Simulation summary

reaction Cu(acac) + HCl → CuH(acac)Cl in the gas phase, acac: acetylacetonate
functional: ωB97X-D3(BJ)
remark: a species has a lower, rearranged form; a species is a high-lying triplet, not what would really form
Cl-H distance (broken bond, in the product): 2.83 Å
Cl-H Mayer bond order (broken bond, in the product): 0.05
Cu-Cl distance (new bond in the product): 2.12 Å
Cu-Cl Mayer bond order (new bond in the product): 1.01
Cu-H distance (new bond in the product): 1.87 Å
Cu-H Mayer bond order (new bond in the product): 0.31